| formula | space group | method | result |
|---|---|---|---|
| CsF₆Nb | R3̄ | PBE0 | calculated bandgap energy 8.51 eV |
| C₃ClNO₄ | P3m1 | r²SCAN+D4 | mean atomic volume 16.5 Å³ per atom |